Calculated properties

With PBEsol, we obtain for Ga$_{5}$PAsSb$_{3}$ in #44 (under an applied pressure of 1 GPa) a V/N of 25.1 Å³/atom.

With MACE-MPA-0+D3(BJ) (machine-learned potential), we obtain for strontium potassium thallium oxide (SrKTlO$_{2}$) in #12 a polycrystalline shear wave velocity of 1.875 km s⁻¹ and an elastic-constant Debye temperature T$_{D}$ of 225.2 K.

With r2SCAN, we obtain for GaAlB2N4 in Cm (-2.4% biaxial strain in the (100) plane) a V/N of 8.0 Å³/atom.

Calculations on titanium vanadium carbide (Ti$_{2}$VC$_{3}$) in #123 with PBEsol+DMFT yield a largest long-lived d-shell local moment in the paramagnetic state of 0.152 Bohr magnetons, a maximum short-time (τ = 0) d-shell moment of 1.722 Bohr magnetons and a mass enhancement m*/m of 1.125.

Calculations on GaAl5Sb5As in Cm with PBEsol yield an enthalpy of formation of -0.15 eV atom⁻¹.

Calculations on BiSbSeTe$_{2}$ in #10 (uniaxial [010] strain of +0.75%) with PET-OMAD-S+D3(BJ) (machine-learned potential) yield a strain energy E$_{s}$ of 0.185 meV/atom and a σ (uniaxial, tension positive) of 0.272 GPa.

With r2SCAN, we obtain for yttrium molybdenum nitride (YMoN$_{3}$) in #11 an enthalpy of formation of -1.11 eV atom⁻¹.

In the lab, PtNi3 (Pm-3m) shows a = 3.67 Å (cP4). With r2SCAN, we obtain for L12 PtNi$_{3}$ a lattice constant a of 3.623 angstrom, a calculated density of 12.96 g/cm3 and a mean nearest-neighbour (NN) spacing of 2.562 angstrom.

Calculations on strontium magnesium oxide (SrMgO$_{2}$) in #141 with r2SCAN yield an enthalpy of formation of -2.75 eV atom⁻¹.

Calculations on scandium gallium aluminum nitride (Sc$_{2}$GaAlN$_{4}$) in #156 with LDA+SOC yield a softest optical mode frequency at q = 0 (negative if unstable) of 103.2 cm-1.

With PET-MAD-S 1.6 (machine-learned potential), we obtain for Ga6As5Sb in P3m1 a V/N of 23.8 Å³/atom.

With PET-OMat-S (machine-learned potential), we obtain for Lu$_{4}$Se$_{3}$S$_{3}$ in #26 a softest optical mode frequency at q = 0 (negative if unstable) of 34.54 cm-1.

Calculations on Sr$_{2}$PbGeO$_{4}$ in #25 with PBEsol+D3 (remark: doubtful: it includes the strain energy of another functional's geometry) yield a SrGeO$_{2}$–SrPbO$_{2}$ mixing energy (Pmmn endmembers as reference) of -1.194 meV/atom.

With PBEsol, we obtain for indium gallium antimonide (InGaSb$_{2}$) in #26 a bulk modulus K of 46 GPa.

With PBEsol, we obtain for intermetallic NbCu$_{2}$ in #191 a bulk modulus K of 185 GPa.

Calculations on intermetallic Li$_{2}$PdAl in #216 with r2SCAN yield a DOS within ~0.2 eV of E$_{F}$ of 0.350 states/eV per atom, a mean magnitude of the group velocity on the Fermi surface of 8.937 10⁵ m/s, a polarization-averaged intraband plasma energy of 7.611 eV and a direction-averaged ρλ of 8.266 10⁻¹⁶ Ω m².

Calculations on magnesium cadmium selenide (Mg$_{2}$Cd$_{3}$Se$_{5}$) in #166 (+5.4% [1$\bar{1}$00]/[11$\bar{2}$0] shear strain) with PET-OMAD-S (machine-learned potential) (remark: without LO-TO splitting) yield a highest phonon wavenumber at q = 0 (without LO–TO splitting) of 281 cm-1.

With PBEsol, we obtain for InScGe$_{2}$O$_{7}$ in #5 a computed band-gap energy of 2.93 eV.

With r2SCAN+SOC, we obtain for intermetallic Fe$_{7}$Pd in #229 a DOS within ~0.2 eV of E$_{F}$ of 0.523 states/eV per atom, a maximum local spin moment of 2.907 Bohr magnetons and a maximum absolute local orbital moment of 0.049 Bohr magnetons.

With PBEsol, we obtain for intermetallic NbRu$_{3}$Co$_{2}$ in #187 a softest optical mode frequency at q = 0 (negative if unstable) of 60.56 cm-1.

Calculations on Ta2NbWMo2 in Cmmm with r2SCAN yield an electron-phonon mass enhancement parameter λ of 0.280 and an electron mean free path λ (300 K) of 14.54 nm.

Calculations on Pt8Sn in I4/mmm with PBEsol yield a V/N of 15.4 Å³/atom.

In the lab, WB (I41/amd) shows a formation enthalpy of -66.1 kJ/mol (tetragonal, 298 K). Calculations on α-WB in #141 with r2SCAN yield an enthalpy of formation of -0.38 eV atom⁻¹.

Calculations on intermetallic Hf$_{2}$FeCu in #225 with r2SCAN+rVV10 yield an enthalpy of formation of -0.12 eV atom⁻¹.

Calculations on strontium hafnium oxide (SrHfO$_{3}$) in #63 with HSE06+BSE yield a binding energy E$_{b}$ of the lowest-energy direct exciton of 0.449 eV and a refractive index at 589 nm including excitonic effects of 2.101.

With SevenNet-0 (machine-learned potential), we obtain for KNa2TlBrCl3 in Pm (-3% biaxial strain in the (001) plane) a V/N of 28.1 Å³/atom.

With r2SCAN, we obtain for scandium aluminum nitride (Sc$_{3}$AlN$_{4}$) in #139 a lattice constant a of 4.440 angstrom, a length of lattice vector c of 8.744 angstrom, a calculated density of 4.198 g/cm3, a mean nearest-neighbour (NN) spacing of 2.151 angstrom, a shortest bond length from N to its first coordination sphere of 2.082 angstrom and a maximum distance from N to its first-shell neighbors of 2.290 angstrom.

With HSE06, we obtain for W$_{2}$MoGeC$_{4}$ in #156 a softest optical mode frequency at q = 0 (negative if unstable) of 48.98 cm-1.

Calculations on P$_{2}$S$_{3}$ in #62 with rVV10 yield a V/N of 21.1 Å³/atom.

Calculations on barium silver titanium fluoride (BaAg$_{2}$TiF$_{8}$) in #10 (+1.5% biaxial strain in (100), no Poisson relaxation) with r2SCAN+rVV10 yield a strain energy E$_{s}$ of 2.686 meV/atom and a ⟨σ$_{∥}$⟩ (tension positive) of 1.805 GPa.

With BLYP, we obtain for body-centered cubic Nb (uniaxial [001] strain of +1.5%) a (ρλ)_ab of 3.999 10⁻¹⁶ Ω m², a ρ$_{0λ}$ along c of 4.057 10⁻¹⁶ Ω m², a strain energy E$_{s}$ of 1.440 meV/atom and a σ (uniaxial, tension positive) of 1.878 GPa.

With PET-MAD-S 1.6 (machine-learned potential), we obtain for Al$_{5}$As$_{4}$Sb in #160 a softest optical mode frequency at q = 0 (negative if unstable) of 45.63 cm-1.